α-cristobalite SiO2(101) with 4.9 single silanols per nm², reaction O-BCl2* + H2O2 → O-BCl(OOH)* + HCl (co-reactant's ligand exchange; following O-H* + BCl3 → O-BCl2* + HCl; the grafted B is bonded to one O of the surface), 1.63 nm² cell / r²SCAN+rVV10 (remark: charges from the smooth valence density) / net Bader charge of the reacting B at the TS 2.24 e / net Bader charge of the reacting Cl at the TS -0.62 e